DFT results

[r2SCAN with HSE06's shift] a-AlZrHfYON (19.5 at.% Al, 10.8 at.% Zr, 9.1 at.% Hf, 2.1 at.% Y, 31.6 at.% O and 26.9 at.% N) (remark: a learned potential made the glass): calculated Tauc gap = 3.63 eV, index of refraction at 633 nm = 2.234
[r2SCAN with HSE06's shift] a-SiCaAlON (22.7 at.% Si, 8.7 at.% Ca, 8.3 at.% Al, 47.6 at.% O and 12.7 at.% N) (remark: a learned potential made the glass): calculated Tauc gap = 5.73 eV, index of refraction at 633 nm = 1.684
[DFT (r2SCAN)] a-HfLaON (31.8 at.% Hf, 3.1 at.% La, 58.6 at.% O and 6.5 at.% N) (remark: a learned potential made the glass): static dielectric constant = 21.1
[DFT (r2SCAN)] a-SiN₁.₂₂₂ (2.805 g/cm3) (remark: a learned potential made the glass): static dielectric constant = 8.68